Compound & Space group & Method & Remark & Result \\
\hline
MgHgSeTe & R3m & PET-OMat-S (machine-learned potential) & - & modulus of rigidity (Hill average) 13.92 GPa; VRH Young's modulus 37.17 GPa; stiffness matrix element C11 63.04 GPa; stiffness matrix element C12 30.46 GPa; stiffness matrix element C13 23.28 GPa; stiffness matrix element C33 59.22 GPa \\
hexagonal close-packed iridium & - & GGA-PBEsol & doubtful & average electron speed at the Fermi level 5.381 10⁵ m/s \\